Simulation summary

HSE06 gives WZr8 (I4/mmm) a theoretical band gap Eg of 0.00 eV.

PBEsol predicts that A15 Cr3Ge (-4.5% (111) biaxial strain) has an E_strained − E_unstrained of 79.58 meV/atom and a ⟨σ∥⟩ (tension positive) of -25.05 GPa.

HSE06+D3(BJ) gives Sn3S2Te4 (P3m1) a near-Fermi-level density of states (DOS, window half-width ≈ 0.2 eV) of 0.169 states/eV per atom.

r²SCAN predicts that SnGe4C (P3m1) has a formation energy from the elements of 0.54 eV per atom.